## C3HfN3Ti5 [Cm], (100) plane strained biaxially by +2.4%
PBEsol results
density of states within about 0.4 eV of the Fermi level: 0.312 states/eV per atom
energy relative to the unstrained cell: 21.69 meV/atom
mean in-plane stress, positive in tension: 13.67 GPa

## Ag5Al5Cu2 [P3m1]
r²SCAN results
density of states within about 0.4 eV of the Fermi level: 0.292 states/eV per atom